First-principles data

monoclinic hafnium dioxide, pair made of a lutetium dopant on a hafnium site and a tantalum dopant on a hafnium site (Lu_{Hf}–Ta_{Hf}), charge +1, spin 1/2, about C1 symmetry, nucleus: Hf with 7 O at 2.03 to 2.29 Å, 2.14 Å from the atom with the most spin by DD-PBE0 on HSE06 geometries (remark: the isotropic part lacks core polarization) -> isotropic component of the ¹⁷⁷Hf hyperfine tensor -17.7 MHz, axial part (A∥ − A_iso)/2 of the ¹⁷⁷Hf hyperfine tensor -0.77 MHz